crystal  case  functional  remark  result
Mg transport along the Σ11 (113)/[1-10] symmetric tilt grain boundary in face-centred cubic Ir  -  DFT (PBEsol)  the same calculation in r2SCAN missed its lab check  substitutional Mg energy relative to the most stable Mg site there 0.00 eV; substitutional magnesium–iridium vacancy pair energy relative to the most stable magnesium state there 1.12 eV
Mg diffusion along the coincidence interface of Cu(111) with C-terminated 3C-SiC(-1-1-1)  matched at 13:9 surface cells, rotated by 13.9°, SiC strained by -1.4% and -1.4%  RPBE  the same calculation in r2SCAN missed its lab check; an idealized interface  substitutional Mg energy relative to the most stable Mg site there 0.00 eV; substitutional magnesium–copper vacancy pair energy relative to the most stable magnesium state there 0.28 eV
Mg migration along the Σ9 (114)[1-10] symmetric tilt GB of bcc Mo  -  DFT (r2SCAN)  this method missed its lab check  substitutional Mg energy relative to the most stable Mg site there 0.00 eV; substitutional magnesium–molybdenum vacancy pair energy relative to the most stable magnesium state there 1.37 eV; Mg interstitial(cy) energy relative to the Mg ground-state configuration there 1.55 eV